Calculated properties

[HSE12s] rhombohedral Ca₄GeNi₄Si₃ in R3: density of states within about 0.4 eV of the Fermi level = 0.261 states/eV per atom
[GGA-PBEsol] trigonal Co₇Cu₂Ru₃ in P3m1: density of states within about 0.4 eV of the Fermi level = 0.999 states/eV per atom, spin polarisation near the Fermi level = -29.04 %, largest spin moment on one atom = 1.732 μB
[optB86b-vdW] tetragonal FNiO₃Pb₂ in P4/nmm (remark: doubtful: the cells may be in different spin or electronic states, so their differences needn't come from the stated change): density of states within about 0.4 eV of the Fermi level = 0.317 states/eV per atom, spin polarisation near the Fermi level = 5.54 %
[AM05] monoclinic In₇Pt₄Rh₂Sn in Pm, +1.6% uniaxial deformation along [100]: density of states within about 0.4 eV of the Fermi level = 0.510 states/eV per atom
[GGA-PBEsol] trigonal C₆Cu₃FeN₆ in P-31m, -1.5% (11-20) biaxial strain, out-of-plane dimension fixed: density of states within about 0.4 eV of the Fermi level = 0.484 states/eV per atom, spin polarisation near the Fermi level = -31.94 %, largest spin moment on one atom = 0.472 μB
[GGA-PBEsol] rhombohedral C₃N₄Zr₇ in R-3m, -1% uniaxial deformation along [11-20]: density of states within about 0.4 eV of the Fermi level = 0.267 states/eV per atom, energy relative to the unstrained cell = 1.687 meV/atom, uniaxial stress, positive in tension = -4.261 GPa
[optB88-vdW] monoclinic Ge₄NiPt₇ in C2/m, in the Co₇NiGe₄ lattice: density of states within about 0.4 eV of the Fermi level = 0.452 states/eV per atom
[r²SCAN] orthorhombic MoNb₃Ta₂W₆ in Immm: density of states within about 0.4 eV of the Fermi level = 0.577 states/eV per atom
[rVV10] C10H12Cl2AuN4O2 in P-1 (remark: doubtful: a missing or small moment may come from starting with too little spin, or none): density of states within about 0.4 eV of the Fermi level = 0.089 states/eV per atom
[r²SCAN] triclinic Al₅As₅GaSe in P1: density of states within about 0.4 eV of the Fermi level = 0.286 states/eV per atom
[GGA-PBEsol] trigonal Cu₂IrNi₃ in P-3m1: density of states within about 0.4 eV of the Fermi level = 1.285 states/eV per atom, spin polarisation near the Fermi level = -15.69 %, shear modulus (Hill average) = 94.00 GPa, Young's modulus (Hill average) = 247.9 GPa, elastic constant C11 = 392.3 GPa, elastic constant C12 = 163.2 GPa
[GGA-PBEsol] tetragonal Au₂Ge₇La₄Ni₆Si in I-42m, biaxially strained by +2% in the (001) plane: density of states within about 0.4 eV of the Fermi level = 0.566 states/eV per atom, mean in-plane stress, positive in tension = 3.075 GPa